Simulation summary

Fe diffusion by exchange with a vacancy in N1 Ti2 in P42/mnm (occupying the Ti lattice site, associated with a missing Ti atom) was studied in RPBE on r²SCAN geometries (remark: the same calculation in r2SCAN missed its lab check), where its activation energy of diffusion at a fixed vacancy concentration equals 1.80 eV.
A Cl atom (in ClMoO2; bonded to Mo) of the adsorbed product of the step MoO2Cl2 → MoO2Cl* + Cl* on bare Co(0001) surface (coverage 1.19 × 10¹⁴ cm⁻²) was studied in RPBE ΔSCF on r²SCAN+rVV10 geometries (remark: its lab check passed, but had no case like this; the product may have lower forms), where its core-level Cl 2p3/2 binding energy (from the Fermi level, calibrated to one measured line) equals 198.52 eV.
Within rev-vdW-DF2, one H dopant atom occupying a lattice site in the surface plane of FM Ni(111) (H relaxed to one side of the vacancy, including the energy of vacancy formation) (remark: this method missed its lab check on pure metals; metastable, as the impurity lies lower away from the site) is found to have a substitution energy (H taken from gaseous ½ H2, Ni returned to ferromagnetic solid Ni) of 0.67 eV and a segregation energy (from the like site 4.0 Å deep, negative if this site is favored) of -0.73 eV.
Within HSE06 on r²SCAN geometries, the As vacancy at the As core of the perfect 60° dislocation in GaAs in F-43m (Burgers vector 1/2⟨110⟩, line along ⟨110⟩, glide plane (111), core structure: glide set, with a 5/7 ring and a single period, one defect per 16.0 Å of line) (remark: the same calculation in r2SCAN missed its lab check in Si; includes the potential of a charged line, which depends on the cell) is found to have a binding energy to the dislocation (positive if they attract, Fermi level at mid-gap, charge -1 at the core and +1 in the bulk) of 2.56 eV, a binding energy to the dislocation (positive if they attract, charge +1) of 2.37 eV and a binding energy to the dislocation (positive if they attract, charge -1) of 2.79 eV.
Within one-shot HSE06 on r²SCAN+rVV10 orbitals and geometries, a substrate-free Hf0.5Zr0.5O2 film with a thickness of 4 cation layers, cut parallel to the (010) plane of the polar Pca21 crystal (spontaneous polarization along c, Hf/Zr/Hf/Zr plane sequence, top and bottom surfaces each with 2 H2O added per 27 Å²) (remark: not checked against measurements; sensitive to the arrangement of H; the k-mesh can miss a band edge) is found to have an electron affinity (mean of both faces) of 2.16 eV.
An O atom (neighbours Ga at 1.80 Å (which has 4 O), Ga at 1.84 Å (5 O), Zn at 2.01 Å (4 O)) in amorphous gallium-zinc oxide (1:2 Ga:Zn) (defect-free, melt-quenched sample 4) was studied in HSE06 ΔSCF on r²SCAN geometries (remark: not checked against measurements; a learned potential made the glass), where its core-level O 1s binding-energy shift (relative to its element's mean in the defect-free film) equals -0.50 eV.
An O atom (bonded to 4 In; 2.95 Å from the defect) at an O vacancy holding one H (charge +1; as H on metal; the missing O was bonded to 3 In; nearest metals In at 2.0 Å, In at 2.3 Å, In at 2.3 Å, Zn at 3.0 Å and In at 3.4 Å) in amorphous In-Zn oxide (In:Zn = 5:1) was studied in r2SCAN meta-GGA (remark: such values missed their lab check; a learned potential made the glass), where its quadrupole coupling C_Q of ¹⁷O equals -2.35 MHz and its field-gradient asymmetry η equals 0.84.
the transition state in the aqueous cleavage of the Si-H bond of Si(OH)-H on an edge of a ten-atom cage cut from silicon and capped with H, as on a (100) face (a cluster model of silicon) by HF2⁻ with NH4⁺ (3 further explicit waters, etchant at 1 mol/L, its parts already together, direct path with no adduct; at this point: Si-F forms, Si-H breaks and 2 H transfers) was studied in ωB97M-V/SMD//B3LYP-D4, where its Si-H Wiberg bond order (bond to the leaving group) equals 0.36, its intrinsic atomic orbital charge on the central Si equals 1.01 e, its intrinsic atomic orbital charge on the leaving H equals -0.32 e and its Si-F Wiberg bond order (forming bond) equals 0.53.